crystal; space group; case; functional; remark; result
Cl_i in a-In-Zn-O (In:Zn = 1:5); -; averaged across sites; DD-PBE0 + transition-state theory with r²SCAN prefactors; "a learned potential made the glass; not checked against measurements; a lower hop is often missed; one hop doesn't show how mobile it is"; "log10 Γ for the lowest-barrier hop of Cl to another site, Γ in s⁻¹, q = -1, 100 °C -5.2; log10 Γ for the lowest-barrier hop of Cl to another site, Γ in s⁻¹, q = -1, 250 °C 0.2; log10 Γ for the lowest-barrier hop of Cl to another site, Γ in s⁻¹, q = -1, 400 °C 3.1"
a Ga vacancy with added H near the interface of Al2O3 on GaN(0001); -; 3.4 Å into the GaN from interface 1, the Ga face, (0001), of GaN against Al2O3; HISS; "one site in one model; the same calculation in HSE06 missed its lab check"; Et − Ev (-1/-2), GaN 2.35 eV
3C-carborundum; -; Au dopant on a Si site (AuSi), 3C polytype, charge -2, spin 1/2, about Cs symmetry, nucleus: Si with 4 C at 1.84 to 1.91 Å, 1.84 Å from the atom with the most spin, mean of 2 alike; HSE06 hybrid DFT; the isotropic part lacks core polarization; "²⁹Si isotropic hyperfine coupling constant 18.0 MHz; ²⁹Si anisotropic HFCC A_aniso (A∥ = A_iso + 2A_aniso) -0.28 MHz"
the reaction SiClI* → SiI* + Cl* on Si/Ti-terminated C54-TiSi2(131) (axes a < b < c); -; -; RPBE//rev-vdW-DF2; not checked against measurements; ΔEr (each adsorbed species calculated separately) -0.60 eV
non-crystalline In-Ga oxide of metal composition In:Ga = 3:1; -; "O atom (neighbours Ga at 1.90 Å (which has 5 O), In at 2.06 Å (5 O), In at 2.12 Å (6 O); 2.75 Å from the defect) at interstitial H (charge -1; as H on metal; nearest metals In at 1.8 Å, In at 2.0 Å, Ga at 2.9 Å, In at 3.1 Å and In at 3.3 Å)"; r2SCAN meta-GGA; "such values missed their lab check; a learned potential made the glass; usually not the lowest form at this charge"; "¹⁷O NMR quadrupolar coupling parameter C_Q 4.18 MHz; η (EFG) 0.73"
HfSiO4; I41/amd; Y on Hf's site next to interstitial H, charge +1, spin 1/2, about C1 symmetry, nucleus: Y with 8 O at 2.14 to 2.63 Å and 1 H at 2.62 Å, part of the defect, 2.63 Å from the atom with the most spin; DD-PBE0 on HSE06 geometries; the isotropic part lacks core polarization; "isotropic hyperfine constant a of yttrium-89 3.69 MHz; ⁸⁹Y uniaxial hyperfine constant (A∥ − a_iso)/2 -1.00 MHz"
aqueous cleavage of the Si-H bond of SiH-H on an edge of a ten-atom cage cut from silicon and capped with H, as on a (100) face (a cluster model of silicon) by water (helped by H3PO4); -; 3 additional explicit water molecules, 1 M etchant, direct pathway without adduct formation; ωB97M-V/SMD//B3LYP-D4; this method missed its lab check; "gas-phase electronic component of the free-energy barrier at 25 °C 87.8 kJ mol⁻¹; solvation contribution to the Gibbs free energy of activation (implicit solvent, 25 °C) -0.9 kJ mol⁻¹; zero-point component ΔE_ZPE of the Gibbs activation energy at 25 °C -4.1 kJ mol⁻¹; thermal enthalpy correction to ΔG‡ (excluding ZPE) at 25 °C -0.3 kJ mol⁻¹; entropic component of the activation free energy (−TΔS, 25 °C) 58.8 kJ mol⁻¹"
trigonal tantalum heminitride; P-31m, No. 162; Ga impurity, Δμi ≤ 0 and vacancy E_f ≥ 0 as the only bounds on the rich limits, no limits from other compounds; RPBE on r²SCAN geometries; not checked against measurements; "equilibrium interstitial diffusion activation energy Q in the Ta-rich limit, measured from its lowest-energy site 4.74 eV; equilibrium interstitial diffusion activation energy Q in the N-rich limit, measured from its lowest-energy site 5.91 eV"
the reaction H2* → 2 H* on Ru(0001) precovered with 1.9 hfac per nm²; -; 1.59 nm² cell, hfac: hexafluoroacetylacetonate; harmonic transition-state theory on r²SCAN+rVV10//rev-vdW-DF2; the same calculation in rev-vdW-DF2 missed its lab check on clean surfaces' barriers; "log₁₀ of the forward rate constant kf (s⁻¹) at 200 °C 13.0; log₁₀ of the forward rate constant kf (s⁻¹) at 300 °C 13.1; log₁₀ of the forward rate constant kf (s⁻¹) at 400 °C 13.1; log10 of the site-normalized backward rate constant in s⁻¹ at unit coverages, 300 °C 5.5; base-10 logarithm of the reaction probability per incident gas molecule at 300 °C, if not blocked by the layer 0.0"
cubic wolfram; Im-3m, No. 229; Au solute substituting for W at the screw dislocation with Burgers vector 1/2⟨111⟩, b = 1/2⟨111⟩, line direction ⟨111⟩, defect spacing of 8.2 Å along the line; r²SCAN on PBEsol geometries; this method missed its lab check; binding energy to the dislocation (positive = attractive) 1.32 eV
Co(0001) (clean surface); -; C atom (bonded to 3 H and Ga, and to Co of the surface) of intact adsorbed GaMe3, surface coverage 1.19 nm⁻²; r²SCAN on r²SCAN+rVV10 geometries; at best metastable, as a reacted form is lower; "Q_Bader of C (ground state) -0.49 e; QTAIM charge of C in the presence of the core hole, including the hole's charge -1.24 e; adsorbate Bader electron gain in the core-hole state (overstates charge transfer) 0.55"
freestanding ZrO2 membrane with (011) faces and 8 cation layers, derived from the polar oIII polymorph (Pca2_1); -; bulk P ∥ c, clean slab; HSE06 on r²SCAN+rVV10 geometries; "this method missed its lab check; it may have no barrier to the lower form; only metastable; the k-mesh can miss a band edge"; "bulk-referenced ionization potential of the positively polarized surface 5.96 eV; ionisation energy from the bulk band edge (polarisation's negative face) 7.81 eV"
diffusion of the pair of substitutional Mg and a vacancy on Al sites along the coincidence interface of Al3Sc(111) with O-terminated α-quartz SiO2(0001); -; surface cell ratio 3:4, misorientation 30°, ε1 = 1.7% and ε2 = 1.7% in SiO2; RPBE; "the same calculation in r2SCAN missed its lab check; an idealized interface; a lower structure may exist"; "migration energy barrier in the [10-1] direction 2.63 eV; migration energy barrier in the [-12-1] direction 2.63 eV; lowest-direction migration energy relative to bulk 1.69 eV; migration barrier in the easiest direction minus the bulk's, plus the segregation energy -1.18 eV"
β-trisilicon tetranitride; P63/m, No. 176; Se dopant on a N site (SeN), charge -2, spin 1/2, on the N site with 3 Si at a mean 1.74 Å, about C1 symmetry, nucleus: Si with 4 N at 1.69 to 1.75 Å, 5.53 Å from the atom with the most spin; DD-PBE0 on HSE06 geometries; this charge is never the stable one; Voronoi spin population of the atom 0.005 electrons
Al0.25Ga0.75N grown pseudomorphically on GaN(0001); -; "Al atom (bonded to 3 N at 1.87 to 1.91 Å; 1.9 Å from the defect's centre; 1.0 Å into the Al0.25Ga0.75N from the interface at the N face (000-1) of GaN) at an N vacancy (charge 0; spin moment 1 μB; 1.6 Å into the Al0.25Ga0.75N from the interface at the N face (000-1) of GaN) in a stack"; HSE06 hybrid DFT; "one small model of the interface; the alloy is an ordered stand-in"; q_Al (IAO, ground state) 0.93 e
amorphous In-Ga-Zn-O (In:Ga:Zn = 5:1:3); -; "O atom (bonded to 2 In and 2 Zn; 3.46 Å from the defect) at an O vacancy holding one H (charge -1; as H on metal; the missing O was bonded to 4 In; nearest metals In at 1.7 Å, In at 1.8 Å, In at 2.2 Å, In at 2.4 Å and Zn at 3.2 Å)"; LAK on r²SCAN geometries; "such values missed their lab check; a learned potential made the glass; it may ionize in a larger cell; metals trap two of the electrons, and in HSE06 such forms are almost never as stable as charge +1; the sign means little, as η is near 1"; ¹⁷O NMR quadrupolar coupling parameter C_Q 1.69 MHz